First-principles data

Task: estimate the DFT-HSE06 result for a disordered solid solution of Mg0.889Pb0.111Se (Fm-3m, No. 225).
Answer: calculated band gap 2.40 eV

Q: What does DFT-r2SCAN give for the chlorine–chlorine complex (ClS–ClS) in zinc-blende ZnS?
A: The binding energy (positive if they attract) (Cl_S(+1) + Cl_S(+1) → Cl_S–Cl_S(+2)) is -0.43 eV.

Task: estimate the r²SCAN with HSE06 band edges result for a native zirconium interstitial (Zr_i) in B2 K2 O6 Zr1 (R-3m, No. 166) (in the growth limit that most favours this defect) (remark: further charges may be stable).
Answer: formation energy with Fermi level in mid gap 5.37 eV

Q: What does r²SCAN with HSE06 band edges give for B vacancy in Tm3B5O12 (Pmna) (site 8i at 0.2 0.47 0.15)?
A: The emission width at 300 K (electron capture at charge -2) is 0.69 eV.

Q: What does r²SCAN with HSE06 band edges give for an oxygen vacancy (VO) in scheelite-type BaWO4 (I41/a, No. 88) (remark: further charges may be stable)?
A: The transition level above valence band (+2/0) is 3.45 eV, the transition level below conduction band (+2/0) is 2.87 eV and the transition level below conduction band (0/-1) is 0.53 eV.

Task: estimate the DFT-r2SCAN result for a disordered solid solution of Cr1.5Nb0.5AlC (P63/mmc, No. 194).
Answer: mean sizes of spin moments in atomic spheres (Cr) 1.49 μB and mean sizes of spin moments in atomic spheres (C) 0.07 μB

Task: estimate the r²SCAN+rVV10 with HSE06 band edges result for Cd on Ag's site in AgCdAlTe3 (Cm) (in the growth that favours it most).
Answer: formation energy with Fermi level in mid gap 0.42 eV

Task: estimate the DFT-r2SCAN result for a (1 1 0) slab of Co1 Fe1 Hf4 (I422, No. 97) (terminated by a half-occupied layer of Hf, with Hf beneath).
Answer: surface energy 2.07 J/m²